At the r2SCAN+rVV10 level, an O atom (bonded to 3 Ru of the surface) of the adsorbed product of the step OMe* → O* + CH3* (earlier: OMe is adsorbed alone) on adsorbate-free Ru(0001) (coverage 0.99 per nm²) (remark: the product may have lower forms) shows a smallest r(O–Ru) to a substrate atom of 1.98 angstrom, a longest O–Ru bond length to the surface of 1.99 angstrom and a z coordinate relative to the highest non-hydrogen atom of the slab without adsorbate of 1.2 angstrom.